Simulation summary

When Hf2ZrSn3N8 (C2/m) is calculated with PBEsol, the energy of mixing from Hf3Sn3N8 and Zr3Sn3N8 in the R-3m structure is 0.621 meV/atom.